Simulation summary

1. Ni7Si (Fm-3m), -2.4% uniaxial strain along [111]: DFT (r2SCAN) density of states within about 0.2 eV of the Fermi energy 0.919 states/eV per atom, near-EF spin polarization -58.87 %, largest local magnetic moment (spin contribution) 0.761 Bohr magnetons
2. Ba2IrCuZn4 (Amm2): DFT (r2SCAN) density of states within about 0.2 eV of the Fermi energy 0.504 states/eV per atom
3. In3Sb2As (I4/mmm), +1.6% uniaxial strain along [110], other dimensions held: WC density of states within about 0.2 eV of the Fermi energy 0.593 states/eV per atom
4. Ni3Sr4P (Pmm2): vdW-DF2 density of states within about 0.2 eV of the Fermi energy 0.549 states/eV per atom
5. Mo3V2Nb4 (P-3m1), +2% biaxial strain in the (0001) plane: DFT (PBEsol) density of states within about 0.2 eV of the Fermi energy 1.001 states/eV per atom, avg. in-plane stress (+ = tension) 5.187 GPa
6. GaZr5HfSb2 (Amm2), -3% biaxial strain in the (001) plane, other dimensions held: DFT (LDA) density of states within about 0.2 eV of the Fermi energy 0.327 states/eV per atom
7. K2BaIrO5 (Immm), at 2 GPa: DFT (PBEsol) density of states within about 0.2 eV of the Fermi energy 0.666 states/eV per atom
8. PbCdAu2S3Te (Cm), on the lattice of Ag2CdPbS3Te: MVS (remark: doubtful: a control may not isolate what it is meant to, or may not be quite as described) density of states within about 0.2 eV of the Fermi energy 0.429 states/eV per atom
9. A15 PtV3 (Pm-3n), at 4.5 GPa: revTPSS density of states within about 0.2 eV of the Fermi energy 1.410 states/eV per atom
10. In5Cu3Ni2 (P3m1): AM05 density of states within about 0.2 eV of the Fermi energy 0.524 states/eV per atom
11. Pt7Co (I4/mmm): r2SCAN+SOC density of states within about 0.2 eV of the Fermi energy 1.011 states/eV per atom, largest local magnetic moment (spin contribution) 2.258 Bohr magnetons, largest magnitude of the atomic orbital moment μL 0.050 Bohr magnetons
12. 1T-niobium disulphide: DFT (LDA) density of states within about 0.2 eV of the Fermi energy 0.610 states/eV per atom, avg. Fermi velocity vF 4.426 10⁵ m/s
13. GaSr4Si3 (Pmm2): DFT (PBEsol) density of states within about 0.2 eV of the Fermi energy 0.391 states/eV per atom
14. Y2ScBN4 (I-4m2): vdW-DF2 density of states within about 0.2 eV of the Fermi energy 0.049 states/eV per atom
15. FeZrLuGe2 (C2/m): TM density of states within about 0.2 eV of the Fermi energy 0.659 states/eV per atom
16. Ta2PtTe6 (C2/m): r2SCAN+D3(BJ) density of states within about 0.2 eV of the Fermi energy 0.441 states/eV per atom
17. Cr2MoGe (Ama2), at 3 GPa: DFT (PBEsol) density of states within about 0.2 eV of the Fermi energy 0.699 states/eV per atom
18. PtCoO2 (R-3m), +3% uniaxial strain along [0001], other dimensions held: DFT (PBEsol) density of states within about 0.2 eV of the Fermi energy 0.296 states/eV per atom, avg. Fermi velocity vF 4.436 10⁵ m/s, strain energy per atom 17.36 meV atom⁻¹, uniaxial tensile stress (negative in compression) 17.85 GPa
19. BiCoTa3 (P21/m), on the lattice of Zr3CoBi: DFT (r2SCAN) density of states within about 0.2 eV of the Fermi energy 0.696 states/eV per atom
20. Ga2Zr3 (P4/mbm): hybrid DFT (HSE06) density of states within about 0.2 eV of the Fermi energy 0.847 states/eV per atom
21. Mg3Au4Mn (I4/mmm), +0.75% biaxial strain in the (001) plane: DFT (r2SCAN) density of states within about 0.2 eV of the Fermi energy 0.296 states/eV per atom, near-EF spin polarization -6.56 %, largest local magnetic moment (spin contribution) 4.190 Bohr magnetons, strain energy per atom 0.393 meV atom⁻¹, avg. in-plane stress (+ = tension) 0.209 GPa
22. Mg2AlSi2 (Immm), +1.6% uniaxial strain along [010], other dimensions held: optB88-vdW density of states within about 0.2 eV of the Fermi energy 0.367 states/eV per atom
23. Sn5AuMn4 (P4/mmm): DFT (PBEsol) (remark: doubtful) density of states within about 0.2 eV of the Fermi energy 0.701 states/eV per atom
24. Fe3GeO4 (I-42m): DFT (PBEsol) (remark: not the ground state) density of states within about 0.2 eV of the Fermi energy 0.702 states/eV per atom, near-EF spin polarization -99.54 %, largest local magnetic moment (spin contribution) 3.389 Bohr magnetons